Computed values

| crystal | space group | case | method | result |
|---|---|---|---|---|
| Y3O4Br | Cmcm | - | r2SCAN+rVV10 | magnetization M 0.00 Bohr magnetons per atom |
| bismuthyl bromide | Pnma | - | r2SCAN+rVV10 | ω<sub>max</sub>(Γ) without LO-TO splitting 494 cm-1; frequency of the most intense Raman mode in the 120–400 cm⁻¹ range 314 cm-1; Raman scattering efficiency of the strongest peak in the 120–400 cm⁻¹ range 505.2 10⁻⁹ per cm and steradian; total Raman scattering efficiency in the 120–400 cm⁻¹ range (excluding LO modes) 985.1 10⁻⁹ per cm and steradian; peak area of the strongest Raman mode in the 120–400 cm⁻¹ region normalized to the area of the entire spectrum 12 % |
| LaRu<sub>2</sub>As<sub>2</sub> | I4/mmm | - | r²SCAN | ΔH<sub>f</sub> -0.86 eV atom⁻¹ |
| vacancy-ordered double perovskite thallium hexachlorozirconate | Fm-3m | - | r²SCAN | mean atomic volume 28.4 Å³ per atom |
| La2C2Cl | C2/m | - | r²SCAN | density 5.31 g/cc; cohesive energy 6.02 eV atom⁻¹; N(E<sub>F</sub>) 0.347 per eV per atom |
| SiBr2 | Pnma | - | an independent-particle absorption spectrum (r2SCAN, shifted to HSE06's gap) | independent-particle electronic dielectric constant 3.96; calculated offset of the absorption edge above E<sub>g</sub> 0.10 eV |
| HfTe | P4/nmm | - | anisotropic Eliashberg theory in PBEsol | T<sub>c</sub> (aniso. Eliashberg) 2.9 K |
| LaCoGe<sub>2</sub> | R-3m | element: Co | r2SCAN, with a core hole | mean Co 2p3/2 core-level binding energy from core-hole calculations 777.71 eV; largest Co 2p3/2 core-level shift between any two sites 0.00 eV |